Rb2Sc2PaS6 (space group C2/m) / r2SCAN+rVV10 / μ$_{0M}$: 0.039 T
Ag2CuF4 (space group Cmmm) / r2SCAN+U / μ$_{0M}$: 0.10 T
V$_{3}$Cr$_{7}$ (space group C2/m, no. 12) / DFT-r2SCAN / μ$_{0M}$: 0.17 T / spin polarisation P(E$_{F}$): -63 %
CuSO4·3H2O (space group Cc) / DFT-r2SCAN / μ$_{0M}$: 0.088 T
Cu$_{2}$AsF$_{6}$ (space group C2/c, no. 15) / r2SCAN+rVV10 / μ$_{0M}$: 0.098 T / spin polarisation P(E$_{F}$): -100 %
Ra2ZnReO6 (space group Fm-3m) / DFT-r2SCAN / μ$_{0M}$: 0.084 T / spin polarisation P(E$_{F}$): 100 %
Y$_{5}$Ir$_{2}$Pd (space group I4/mcm, no. 140) / DFT-r2SCAN / μ$_{0M}$: 0.020 T / spin polarisation P(E$_{F}$): -6 %
KTlNpCl6 (space group P-31c) / r2SCAN+U / μ$_{0M}$: 0.11 T